Within DD-PBE0 on HSE06 geometries, a Ge–H defect pair (Ge_Si–H_i) in 4H-SiC (4H polytype, charge 0, spin 1/2, on the quasi-cubic site of Si, about Cs symmetry, nucleus: Ge with 4 C at 1.95 to 1.96 Å, part of the defect, 2.5 Å from the atom with the most spin) (remark: this charge is never the stable one; the isotropic part lacks core polarization) is found to have an isotropic ⁷³Ge hyperfine constant of -5.90 MHz and a uniaxial part (A∥ − A_iso)/2 of the Ge-73 hyperfine tensor of -0.40 MHz.
Within r2SCAN with spin–orbit coupling, LaIrAs (I41md) (cell and coordinates from the r²SCAN meta-GGA) is found to have an average carrier speed at the Fermi level of 3.80 ×10⁵ m/s.
Within PBEsol, Mn solute at the Σ5(310)[001] STGB in fcc Ir (one segregated atom for every 0.94 nm² of boundary) (remark: the same calculation in r2SCAN missed its lab check) is found to have a solute segregation energy to the lowest-energy site from a substitutional site in bulk Ir (negative if bound) of 0.09 eV.
A Ga atom (neighbours O at 1.91, 1.95, 2.03 and 2.16 Å; nearest metal Ga at 2.86 Å; 2.02 Å from the defect) with the most spin in its sphere at an O vacancy (charge +1; the missing O was bonded to 2 Ga and 2 Zn; nearest metals Ga at 2.0 Å, Ga at 2.1 Å, Zn at 2.5 Å, Zn at 2.7 Å and Ga at 3.1 Å) in amorphous gallium zinc oxide with an atomic Ga:Zn ratio of 5:1 was studied in HSE06 on r2SCAN geometries (remark: a learned potential made the glass; this form is never the stable one in HSE06), where its s-like net spin within the atom's PAW radius equals 0.206 electrons, its p contribution to the atom's net spin in its projector augmented-wave (PAW) sphere equals 0.080 electrons and its d-orbital spin population in the atom's PAW sphere equals 0.000 electrons.
A surface O atom (bonded to H and 2 Hf; 0.1 Å above the adsorbate-free surface's top heavy atom) beside reacted acetic acid (split into C2H3O2 (on Hf) and H (on O)) on pristine (-111) facet of m-HfO2 (coverage = 0.76/nm2) was studied in r2SCAN+rVV10 (remark: other products may be lower), where its r(O-H) equals 0.96 Å, its shortest O–Hf bond equals 2.16 Å and its longest O–Hf bond equals 2.20 Å.
Within r2SCAN+rVV10, Sc-doped, O-deficient tetragonal ZrO2 (P42/nmc) with Sc on 6.25% of cation sites and compensating vacancies on 1.56% of O sites (in-plane lattice fixed to the polar phase's (001) plane at -2% biaxial strain, most stable orientation of this phase, one Zr30Sc2O63 special quasirandom structure) is found to have a Sc effective coordination number of 6.3, an average bond length of Sc of 2.136 Å, a Zr effective coordination number of 6.9, an average bond length of Zr of 2.150 Å, an O effective coordination number of 3.5 and an average bond length of O of 2.150 Å.
A Ga atom (bonded to 5 O at 1.89 to 2.00 Å) in amorphous indium gallium oxide with an atomic In:Ga ratio of 1:2 (defect-free quenched configuration #1) was studied in r2SCAN (remark: such values missed their lab check; a learned potential made the glass), where its C_Q (e²qQ/h) of ⁷¹Ga equals 20.1 MHz and its electric field gradient asymmetry parameter equals 0.17.
the reaction Ru(Me-amd)* → Ru* + Me-amd* on Ru(10-15) (Me-amd: N,N'-dimethylacetamidinate) was studied in RPBE//rev-vdW-DF2 (remark: this method puts whole depositions too far uphill), where its reaction energy with each species adsorbed separately equals -0.17 eV.
Within r2SCAN, an O atom (bonded to 3 In and 1 Zn at 1.93 to 2.47 Å) in a-InGaZnO4 at a low density of 5.53 g/cm³ (defect-free quenched configuration #6) (remark: such values missed their lab check; a learned potential made the glass; the sign means little, as η is near 1) is found to have a NQCC C_Q for ¹⁷O of 1.96 MHz and an electric field gradient asymmetry parameter of 0.90.
Heusler LiAg2In (cell and coordinates from the r²SCAN meta-GGA) was studied in PBEsol + Boltzmann transport with a constant mean free path (remark: the same calculation in r2SCAN missed its lab check), where its effective carrier density derived from the magnitude of the averaged Hall coefficient at 295 K equals 9.78 ×10²² cm⁻³ and its Hall mobility per nanometre of carrier mean free path (T = 295 K) equals 0.669 cm²/(V s).
A Hf interstitial defect in Si (charge +2, spin 1, about C3v symmetry, nucleus: Si with 4 Si at 2.34 to 2.45 Å and 1 Hf at 2.85 Å, 2.85 Å from the atom with the most spin, mean of 3 alike) was studied in DD-PBE0 on HSE06 geometries (remark: the ground state is unsure; the isotropic part lacks core polarization), where its A_iso(²⁹Si) equals -3.25 MHz and its anisotropic ²⁹Si hyperfine constant b (A∥ = a + 2b) equals -6.15 MHz.
the third saddle point along the reaction coordinate for Ge–Si cleavage by OH⁻ in water (SiGe modeled as a GeH(SiH3)F-SiH3 cluster) (3 further explicit waters, etchant at 1 mol/L, associative path; at this point: H transfer) was studied in ωB97M-V/SMD//B3LYP-D4, where its IAO charge on the central Ge atom equals 1.05 e and its leaving Si atom charge (IAO) equals -0.07 e.
the gas-phase dissociative ionization e⁻ + Zr(OEt)2 → Zr(OEt) + OEt⁺ (rearranged) + 2 e⁻ was studied in r2SCAN-D4//ωB97X-D3(BJ) (remark: not checked against measurements; a ground state's spin is unsure), where its thermodynamic threshold (T = 0 K) equals 11.29 eV.
Within HSE06 on r2SCAN geometries, a Zn atom (bonded to 4 O at 1.93 to 2.00 Å) in amorphous In-Ga-Zn oxide (In:Ga:Zn = 1:3:2) (defect-free, quenched sample 7) (remark: such values missed their lab check; a learned potential made the glass) is found to have a QCC C_Q for Zn-67 of 15.1 MHz.
Within HSE06, N_O in amorphous In-Ga-Zn-O (In:Ga:Zn = 5:1:6) (O site, first shell in the undefected cell: 2 Zn at 2.02, 2.03 Å + 2 In at 2.17, 2.19 Å) (remark: a learned potential made the glass; not checked against measurements, and a related check on crystals missed; a single hole may be bound too weakly; one site in one model) is found to have an effective U parameter (correlation energy) of 0.02 eV.
zinc-blende SiC (3C, F-43m) containing 4.5×10²⁰ Bi atoms/cm³ in place of 0.926% of the C atoms (periodic neutral impurities, r2SCAN lattice of the undoped host, spin-orbit coupling neglected) was studied in r2SCAN (remark: not checked against measurements), where its ε_F − ε_c for the undoped host with a jellium background at matched electron concentration equals 0.305 eV.
Within optB88-vdW on rev-vdW-DF2 geometries, an ordered monolayer of the phosphonic acid C6H7O3P (R-PO(OH)2 → RPO3* + H2, R = phenyl) on bare Cu(100) surface (surface density 4.51 molecules per nm², 2 in each cell) (remark: this kind of calculation missed its lab check; such changes were mostly too negative; noisy by about 0.05 eV) is found to have a Φ_coated − Φ_uncoated of -0.08 eV.
the first transition state in the aqueous cleavage of the Si-N bond of Si(NH2)2(OH)-N(SiH3)2 (a cluster model of silicon nitride) by HF with H3O⁺ (3 further explicit waters, etchant at 1 mol/L, its parts already together, associative path; at this point: Si-F forms and H transfer) was studied in B3LYP-D4/C-PCM, where its r(Si–N_leaving) equals 1.717 Å, its magnitude of the imaginary vibrational frequency equals 159 cm-1, its length of the partially formed Si-F bond equals 2.391 Å and its ∠(forming bond, bond to LG) equals 86 deg.
Within binary-encounter-Bethe (BEB) theory on Hartree-Fock orbitals with an ωB97M-V threshold, gaseous InMe2(CH2Ph) (name: (benzyl)dimethylindium) (remark: not checked against measurements) is found to have an electron-impact ionisation rate coefficient for Maxwellian electrons at kT = 2 eV of 1.1e-15 m³/s, an electron-impact ionisation rate coefficient for Maxwellian electrons at kT = 3 eV of 6.9e-15 m³/s, an electron-impact ionisation rate coefficient for Maxwellian electrons at kT = 5 eV of 3.8e-14 m³/s and an electron-impact ionisation rate coefficient for Maxwellian electrons at kT = 10 eV of 1.8e-13 m³/s.
Within LDA, rutile-type TiO2 ((110) film strained 50% of the way to the lattice of SnO2, space group Ima2, the ideal rutile cell's axes a ≤ b, single domain at 0 K and fixed strain) (remark: the same calculation in r2SCAN+rVV10 missed its lab check; the cell is polar, so this may be a frozen ferroelectric's response; its symmetry isn't settled; undoped rutile TiO2 comes out much too soft) is found to have a smallest principal component of the static permittivity tensor of 64.9, an intermediate principal static relative permittivity of 231 and a largest principal component of the total (electronic + ionic) static dielectric tensor of 243.
Within binary-encounter-Bethe (BEB) theory on Hartree-Fock orbitals with an ωB97M-V threshold, gaseous Ni(CO)(PF3) (name: carbonyl(trifluorophosphine)nickel) (remark: not checked against measurements; its ionization threshold is unsure; Hartree-Fock's electronic state may differ from DFT's) is found to have an electron-impact TICS at 8 eV of 0.00733 Å², an electron-impact TICS at 10 eV of 0.141 Å², an electron-impact TICS at 12 eV of 0.408 Å², an electron-impact TICS at 15 eV of 0.936 Å², an electron-impact TICS at 20 eV of 2.06 Å² and an electron-impact TICS at 30 eV of 5.12 Å².
gaseous ZnMe(OSiH3) was studied in PBE0-D3(BJ), where its electric dipole moment equals 2.42 D, its HOMO level equals -8.08 eV, its calculated energy difference between the LUMO and the HOMO equals 7.33 eV, its E_ZPVE equals 169.6 kJ mol⁻¹, its S°(298 K) equals 369 J/(mol K) and its harmonic wavenumber of the strongest infrared band equals 1058 cm-1.
Within LAK on r2SCAN geometries, an O atom (bonded to 3 In at 2.04 to 2.13 Å) in amorphous indium gallium zinc oxide with an atomic ratio of In:Ga:Zn = 4:2:3 (defect-free quenched configuration #5) (remark: such values missed their lab check; a learned potential made the glass) is found to have a NQCC C_Q for ¹⁷O of 4.70 MHz.
Within LDA, polar orthorhombic (Pca21) Hf0.5Zr0.5O2 with Fe on 6.25% of the cation sites and compensating vacancies on 1.56% of the O sites (stress-free, one quasi-random Hf15Zr15Fe2O63 cell) (remark: not checked against measurements) is found to have a lattice parameter a of 5.185 Å, a b lattice parameter of 4.987 Å and a cell parameter c of 5.017 Å.
the reaction ScCp3(g) + 3 AlH3(N(CH3)3)(g) → Al3Sc(s) + 3 CpH(g) + 3 N(CH3)3(g) + 3 H2(g) was studied in rev-vdW-DF2 (remark: this method missed its lab check, putting depositions too far uphill), where its electronic contribution to the reaction energy equals 1.45 eV, its reaction Gibbs energy at 200 °C with all gaseous species at partial pressures of 1 bar equals -1.76 eV, its reaction Gibbs energy at 300 °C with all gaseous species at partial pressures of 1 bar equals -2.42 eV and its reaction Gibbs energy at 400 °C with all gaseous species at partial pressures of 1 bar equals -3.06 eV.
a free-standing (101) film of 8 cation layers cut from tetragonal (P42/nmc) ZrO2 (indexed on a 3.6 × 3.6 × 5.2 Å cell, with 4 H2O taken up on each face per 45 Å² cell) was studied in LDA on r2SCAN+rVV10 geometries (remark: not checked against measurements; sensitive to the arrangement of H), where its size of the vacuum-level shift from one face to the other equals 0.01 eV.
an intermediate in the gas-phase exchange of ligands between Nb(CH3O)5 and SiH2Cl2 to give Nb(CH3O)4Cl and SiH2ClOCH3 (in the singlet state, with the new bonds and those yet to be cleaved) was studied in ωB97X-D3(BJ), where its relative entropy at 298 K and 1 bar (vs. separated reactants) equals -192.9 J/(mol K) and its Hirshfeld charge of the first reactant fragment equals 0.18 e.
Within RPBE + dilute-defect thermodynamics with r2SCAN vibrations, interstitial Al in Al2La (Fd-3m) (in an open site, not as a dumbbell, lowest such form found) (remark: not checked against measurements) is found to have a log10 of the equilibrium defect site fraction (per lattice site) at 400 °C, on-stoichiometry of -19.7, a log10 of the equilibrium defect site fraction (per lattice site) at 400 °C, 0.2 at.% Al excess of -17.0 and a log10 of the equilibrium defect site fraction (per lattice site) at 400 °C, 0.2 at.% La excess of -22.9.
an intermediate of the gas-phase ligand exchange Ti(CH3CH(CH3)O)4 + AlH3 → TiH(CH3CH(CH3)O)3 + AlH2(CH3CH(CH3)O) (in the singlet state, with the new bonds and those yet to be cleaved) was studied in PW6B95-D3(BJ)//ωB97X-D3(BJ) (remark: not checked against measurements), where its enthalpy at 298 K with respect to the infinitely separated reactants equals -147.8 kJ mol⁻¹.
Within r2SCAN+rVV10//rev-vdW-DF2, the reaction AlH(CH3)2Cl* + Rh(CO)2* → Al(CH3)2Cl* + RhH(CO)2* on Al/Rh-terminated RhAl(110) (remark: the same calculation in rev-vdW-DF2 missed its lab check; a bond is so stretched that an adsorbate may be little more than its pieces; the saddle has no imaginary mode on a rigid slab; the barrier may be far too high, as the path may not begin at the reactant's lowest pose) is found to have an activation barrier with respect to the separately adsorbed reactants of 1.05 eV.
Within harmonic transition-state theory on optB88-vdW//rev-vdW-DF2, the reaction TiCpCl3* → TiCl3* + (Cp)* on Al-terminated γ-TiAl(110) (remark: the same calculation in rev-vdW-DF2 missed its lab check on barriers; DFT didn't follow the whole path; the saddle is mainly another motion than the bond's breaking) is found to have a log10 of the forward rate constant in s⁻¹ at 200 °C of 1.3, a log10 of the forward rate constant in s⁻¹ at 300 °C of 3.1, a log10 of the forward rate constant in s⁻¹ at 400 °C of 4.5, a log10(k_rev/s⁻¹) at 300 °C, per site at unit coverages of 0.6 and a log10 of the reaction probability per gas-surface collision at 300 °C of -4.6.
heavily B-doped 4H-SiC (P6_3mc) with 2.08% substitution on the Si sublattice (1.0×10²¹ cm⁻³) (neutral dopants periodically arranged on hexagonal sites (4 C neighbors, symmetry 3m), undoped lattice constants from r2SCAN, SOC omitted) was studied in TASK on r2SCAN geometries (remark: the same calculation in HSE06 missed its lab check; another form is close in energy, and other methods may prefer it), where its calculated band gap change of the undoped host at the same hole concentration in a jellium background equals 0.027 eV, its m*_opt (undoped host + jellium, same hole concentration) equals 1.02 m0 and its unscreened plasma energy of the undoped host at the same hole concentration with a jellium background equals 1.16 eV.